MoSi2O6 (C2/c) by r2SCAN+U → calculated band gap 1.45 eV
ZnAl2SnAs4 (I-4) by HSE06 → calculated band gap 1.53 eV
Na3Sr2Ca2In3O10 (C2/m) by HSE06 → calculated band gap 4.07 eV
Ac2SnO (Cmcm) by r2SCAN → calculated band gap 0.00 eV
Rb2TiO3 (Cmce) by HSE06 → calculated band gap 5.62 eV
Co2FeSi (F-43m) by r2SCAN → calculated band gap 0.00 eV
AgCd2InS4 (Cm) by HSE06 → calculated band gap 1.26 eV
Li12Ge2S5 (R-3m) by r2SCANh → calculated band gap 1.59 eV